Formula & System & Theory & Remark & Mean radius R$_{1}$ of the first coordination shell of Na [Å] & Magnitude of the Na off-centring from the lattice site [Å] & Average bond length of the replaced host atom before doping [Å] \\
\hline
Na-doped ZnTe (F-43m, 2.8×10²⁰ cm⁻³, 1.56% of Zn sites substituted) & neutral dopants periodically arranged on sites of -43m symmetry, undoped lattice constants from r2SCAN+rVV10 & DFT-r2SCAN & not checked against measurements & 2.837 & 0.00 & 2.633 \\